DFT results

HSE gives a substitutional Bi impurity at the Pb site (Bi_{Pb}) in NaHgPbSb (F-43m) (25% Bi substitution) (remark: doubtful) a net spin moment of the cell of 0.250 μB and a largest spin moment on one atom of 0.027 μB.

r²SCAN predicts that a neutral missing Ba atom (V_{Ba}) in Ba6HfO8 (Fm-3m) (simulation box of 30 atoms) has a net spin moment of the cell of 2 μB and a largest spin moment on one atom of 0.314 μB.

GGA-PBEsol gives a substitutional Pb impurity at the Sr site (Pb_{Sr}) in SrGd2O4 (Fd-3m) (substitution level 1/4) a net spin moment of the cell of 56 μB and a largest spin moment on one atom of 6.851 μB.

r²SCAN+D3(BJ) gives a neutral missing Zn atom (V_{Zn}) in Cu2ZnSnO4 (C2/m) (simulation box of 32 atoms) a net spin moment of the cell of 2 μB and a largest spin moment on one atom of 0.234 μB.

r²SCAN+D3(BJ) predicts that a substitutional Be impurity at the B site (Be_{B}) (site 1 of 4) in B3Si (Imma) (substitution level 1/48) (remark: doubtful: the cell isn't fully relaxed) has a net spin moment of the cell of 0.996 μB and a largest spin moment on one atom of 0.089 μB.

r²SCAN gives a substitutional N impurity at the O site (N_{O}) (next to 2 H) in H2FePO5 (C2/c) (10% N substitution) (remark: not the ground state) a net spin moment of the cell of 9 μB and a largest spin moment on one atom of 3.828 μB.

WC predicts that a neutral K vacancy in K2NaI3 (Immm) (30-atom cell) (remark: doubtful: the moment doesn't fit the electron count, so bands are partly filled on this k-mesh) has a net spin moment of the cell of 0.709 μB and a largest spin moment on one atom of 0.143 μB.

DFT-LDA predicts that a substitutional Sc impurity at the Ba site (Sc_{Ba}) in cubic perovskite BZO (substitution level 1/8) (remark: doubtful) has a net spin moment of the cell of 0.318 μB and a largest spin moment on one atom of 0.189 μB.

B1WC predicts that a substitutional Br impurity at the O site (Br_{O}) (site 3 of 3) in Ba2LaRuO6 (P-1) (substitution level 1/18) (remark: not the ground state) has a net spin moment of the cell of 8 μB and a largest spin moment on one atom of 2.070 μB.

TASK predicts that a substitutional Sb impurity at the Se site (Sb_{Se}) in BSeS (P-1) (substitution level 1/12) has a net spin moment of the cell of 0.999 μB and a largest spin moment on one atom of 0.330 μB.

DFT-LDA predicts that a neutral missing P atom (V_{P}) in In2Ga4PSb5 (P3m1) (simulation box of 48 atoms) (remark: doubtful: the moment doesn't fit the electron count, so bands are partly filled on this k-mesh) has a net spin moment of the cell of 0.506 μB and a largest spin moment on one atom of 0.076 μB.

r²SCAN gives Hf substituting for Cu in chalcopyrite CuBSe2 (I-42d) (1 in 8) a net spin moment of the cell of 1.073 μB and a largest spin moment on one atom of 0.540 μB.

TASK predicts that a substitutional Mo impurity at the Ag site (Mo_{Ag}) in monoclinic silver(I) carbonate (substitution level 1/12) has a net spin moment of the cell of 5.01 μB and a largest spin moment on one atom of 3.371 μB.

LDA+U gives a substitutional Pd impurity at the Mg site (Pd_{Mg}) in geikielite (magnesium metatitanate) (substitution level 1/8) a net spin moment of the cell of 1.999 μB and a largest spin moment on one atom of 1.155 μB.

PBEsol+D3(BJ) gives a neutral P-on-Al antisite (site 1 of 2) in In4Al2P3As3 (P3m1) (48-atom cell) (remark: doubtful) a net spin moment of the cell of 0.183 μB and a largest spin moment on one atom of 0.036 μB.

r²SCAN predicts that a substitutional Os impurity at the Ru site (Os_{Ru}) in BaRuO4F (C2/m) (substitution level 1/4) has a net spin moment of the cell of 4 μB and a largest spin moment on one atom of 0.554 μB.